tBuOH adsorbed on amorphous SiO2 with 4.1 OH per nm², coverage 0.69 per nm², intact by rev-vdW-DF2//r2SCAN+rVV10 (remark: the same calculation in r2SCAN+rVV10 missed its lab check; one small patch, and a learned potential made the glass; the surface is metastable, as it has a lower form) => binding energy to the surface (negative if bound) -1.13 eV
one W atom on free-standing pristine monolayer 1H-WSe2, at 6% biaxial tension by RPBE on r2SCAN+rVV10 geometries (remark: not checked against measurements) => through-sheet diffusion barrier from the deepest site 2.72 eV
Co solute at the Ir Σ5(210)[001] STGB (fcc), occupying Ir lattice sites, 1.21 solutes per nm² by r2SCAN => minimum Co–Ir separation 2.36 Å, q_Bader(Co solute) 0.57 e, grain boundary expansion relative to the clean boundary, measured along the boundary normal -0.04 Å, Co solute magnetic moment 1.99 Bohr magnetons
thermal ALD of RhSi on Si-terminated MnP-type RhSi(011) (b < a < c) using [RhCl(CO)2]2 followed by SiH2Cl2, doses: 10 Pa for 2 s then 100 Pa for 10 s, with 5 s purges by a mean-field microkinetic model on RPBE//rev-vdW-DF2 (worse than guessing on published processes) (remark: this model missed its lab check; growth from the precursor alone may be false; the model has no sink for the precursor's carbon, so any that stays limits growth; some by-products' volatility is assumed; saturation is unsure, as dense layers rebuild the surface; self-limited growth, off the film's composition) => net Rh growth per cycle at 200 °C 0.47 atoms/nm², net Si growth per cycle at 200 °C 0.25 atoms/nm²